When CHCHCHCHC(ads) → CHCCHCHC(ads) + H(ads) on the Ru(10-11) surface is calculated with rev-vdW-DF2 (remark: the saddle is mainly another motion than the bond's breaking), the C-H distance in the transition state (breaking bond) is 1.25 Å, the magnitude of the transition state's imaginary frequency (rigid slab) is 58 cm-1, the net Bader charge on the adsorbate in the transition state is -1.05 e and the zero-point correction to the forward barrier is -0.08 eV.